Computed values

| crystal | symmetry | functional | result |
|---|---|---|---|
| NaMn2Sb3O6 | C2/m, #12 | r²SCAN+U | minimum antimony–oxygen bond distance d_min 2.13 Å; minimum manganese–oxygen bond distance d_min 2.15 Å; minimum sodium–oxygen bond distance d_min 2.42 Å |
| Y3Ni4Si4 | Immm, #71 | r²SCAN | minimum nickel–silicon bond distance d_min 2.42 Å; minimum Si–Si interatomic distance 2.46 Å; minimum yttrium–silicon bond distance d_min 2.85 Å |
| Sr4CuRh2O9 | C2, #5 | r²SCAN | minimum rhodium–oxygen bond distance d_min 1.89 Å; minimum copper–oxygen bond distance d_min 1.92 Å; minimum strontium–oxygen bond distance d_min 2.43 Å |
| Sr3Pa2PuP6 | C2/m, #12 | r²SCAN+rVV10 | minimum protactinium–phosphorus bond distance d_min 2.79 Å; minimum plutonium–phosphorus bond distance d_min 2.89 Å; minimum strontium–phosphorus bond distance d_min 3.03 Å |
| Sr8Ga16S31 | P1, #1 | r²SCAN | minimum gallium–sulfur bond distance d_min 2.24 Å; minimum strontium–sulfur bond distance d_min 3.03 Å |
| Hf2CrB6 | P6/mmm, #191 | r²SCAN | minimum B–B interatomic distance 1.76 Å; minimum chromium–boron bond distance d_min 2.44 Å; minimum hafnium–boron bond distance d_min 2.47 Å |
| LaAu11Ga | C2/m | r²SCAN | minimum gold–gallium bond distance d_min 2.56 Å; minimum Au–Au interatomic distance 2.75 Å; minimum lanthanum–gold bond distance d_min 3.34 Å |
| Y4Ir2Zn | R-3m, #166 | r²SCAN | minimum yttrium–iridium bond distance d_min 2.91 Å; minimum yttrium–zinc bond distance d_min 3.01 Å |
| Y5In2Ge | I4/mcm, #140 | r²SCAN | minimum In–In interatomic distance 2.93 Å; minimum yttrium–indium bond distance d_min 3.12 Å; minimum yttrium–germanium bond distance d_min 3.27 Å |
| Mn3Pd4Ag | Pmmm, #47 | r²SCAN | minimum manganese–palladium bond distance d_min 2.68 Å; minimum palladium–silver bond distance d_min 2.73 Å |
| FrSn2Cl5 | I4/mcm, #140 | r²SCAN+rVV10 | minimum tin–chlorine bond distance d_min 2.58 Å; minimum francium–chlorine bond distance d_min 3.59 Å |
| Na3Li3MgBr8 | R-3m, #166 | r²SCAN+rVV10 | minimum magnesium–bromine bond distance d_min 2.69 Å; minimum lithium–bromine bond distance d_min 2.75 Å; minimum sodium–bromine bond distance d_min 2.90 Å |